First-principles data

Calculations on a (100)-oriented surface of Pt4Ni3Ga (I4/mmm) (d_slab = 7.7 Å) with r2SCAN meta-GGA yield a magnetic moment per atom of 0.48 μ_B/atom.
Calculations on neutral Sc on the Al site (Sc(Al)) in ScTaAl4 (F-43m) (calculated in a cell of 24 atoms) with r2SCAN meta-GGA yield a D(E) averaged from about 0.4 eV below to about 0.4 eV above E_F of 0.378 states/eV per atom.
With DFT-LDA, we obtain for a (001)-oriented surface of Ca2NbN3 (C2/c) (d_slab = 7.9 Å) an ionisation energy of 3.37 eV.
Calculations on La4InGa2 (R-3m) with r2SCAN meta-GGA yield a mean atomic volume of 30.5 Å³ per atom.
Calculations on neutral P on the Sb site (P(Sb)) in Ca2Sc2Sb2P (I4/mmm) (calculated in a cell of 35 atoms) with HSEsol yield a D(E) averaged from about 0.4 eV below to about 0.4 eV above E_F of 0.436 states/eV per atom.
With r2SCAN meta-GGA, we obtain for neutral Ti on the Cr site (Ti(Cr)) in Cr3GaTiSe8 (R3m) (relative to the pure elements, supercell of 26 atoms) a formation energy E_f of -1.32 eV.
With vdW-DF3-opt1, we obtain for a (110)-oriented surface of BaZn (Pm-3m) (d_slab = 11.3 Å) a D(E) averaged from about 0.2 eV below to about 0.2 eV above E_F of 0.904 states/eV per atom.
Calculations on the neutral Sn vacancy (V(Sn)) in Ag5InSn (P4/mmm) (relative to the pure elements, supercell of 28 atoms) with HSE06 hybrid DFT (remark: doubtful: it includes the strain energy of another functional's geometry) yield a formation energy E_f of 0.75 eV.
With HSE06 hybrid DFT, we obtain for a neutral O interstitial in Ni6Zn2C (P4/mmm) (36-atom cell) (remark: doubtful: the average over energy may be far from the value at the Fermi level itself, and can even change the other way) a D(E) averaged from about 0.4 eV below to about 0.4 eV above E_F of 0.285 states/eV per atom.
With HSE06@PBE, we obtain for the (001) surface of Ba2HfO4 (I4/mmm) (6.7 Å film) an ionisation energy of 4.82 eV.
With r2SCAN meta-GGA, we obtain for a substitutional Ca impurity at the Li site (Ca(Li)) in ferroelectric lithium metaniobate (sublattice concentration 1/8) (remark: doubtful) a substitution energy E_sub of -0.71 eV.
Calculations on ordered Zr0.5Ti0.5Ge2 (F222) with r2SCAN meta-GGA yield a theoretical band-gap energy of 0.00 eV.
Calculations on Ga2GeBi (I-42d) with r2SCAN meta-GGA yield a cell length a of 6.014 Å, a c lattice constant of 12.00 Å, a calculated density of 6.443 g/cm3, a mean nearest-neighbour distance of 2.537 Å and a minimum distance between any two atoms of 2.464 Å.
Calculations on a neutral Te interstitial (Te(i)) in CsAlTe3 (P21/c) (calculated in a cell of 40 atoms) with M08-SO yield a theoretical largest spacing between adjacent energy levels near the Fermi level of 3.815 eV and a theoretical ε(lowest unoccupied) − ε(highest occupied) of 3.815 eV.
With DFT-LDA, we obtain for a (010)-oriented surface of SrTaF7 (P21/m) (d_slab = 7.2 Å) (remark: doubtful: it includes the strain energy of another functional's geometry) a surface formation energy of 0.46 J m-2.
Calculations on the neutral Ga vacancy (V(Ga)) (11-fold site) in ScIr2Ga4 (R-3m) (relative to the pure elements, supercell of 49 atoms) with r2SCAN meta-GGA yield a formation energy E_f of 1.65 eV.